DFT results

Compound  Symmetry  Case  Method  Result
ScPtGe  Pnma  neutral Pt-on-Ge antisite, 24-atom cell  HSE06  density of states within about 0.4 eV of the Fermi energy 0.361 states/eV per atom
alpha-TeO2  P41212  Ag substituting for Te, 1 in 16  r2SCAN+rVV10  total spin moment ms of the cell 1 Bohr magnetons; maximum spin magnetic moment on a single atom 0.114 Bohr magnetons